GeSi$_3$ (Cmcm); HSE06; calculated minimum direct band gap: 1.198 eV